DFT results

## PuOs2Si2(100) surface in I4/mmm, thickness t = 6.1 Å
PBEsol+SOC results
specific surface energy: 2.57 J m⁻²

## Pd6NiAu2Sn6 in P3m1, Ga dopant on a Sn site (site 4 of 6), 1/18 substitution
PET-OMat-S (machine-learned potential) results
ΔE_sub: -0.33 eV